DFT results

| Compound | Symmetry | Case | Functional | Result |
|---|---|---|---|---|
| 4H-silicon carbide | - | C antisite on the Si site (C$_{Si}$), 4H polytype, charge 0, C3v symmetry, local vibrational mode: the 2nd highest of 3, 2-fold degenerate, in a phonon gap | r²SCAN | modal kinetic energy fraction (one C at 1.67 Å from the defect C) 0.20; fraction of the mode's kinetic energy on one C atom 1.68 Å from the defect C (larger fraction of 2 such atoms) 0.20; fraction of the mode's kinetic energy on a C atom 1.68 Å from the defect C (smaller fraction of 2 such atoms) 0.18; fraction of the mode's kinetic energy localized on the defect's C atom 0.15; modal kinetic energy fraction (one C at 1.69 Å from the defect C) 0.03 |
| Rh (rhodium metal) | Fm$\bar{3}$m, no. 225 | [011] step on the (100) surface, unreconstructed monolayer-high step modeled by a (11 $\bar{1}$ 1) vicinal slab with 14.7 Å terraces, at the Rh site having 7 neighbors within a radius of 3.20 Å | GGA-PBEsol | outward relaxation perpendicular to the vicinal surface relative to the bulk-terminated position -0.14 Å; mean bond strain with respect to the bulk crystal -1.9 %; centroid of the occupied d-projected DOS with respect to E$_F$ -2.30 eV |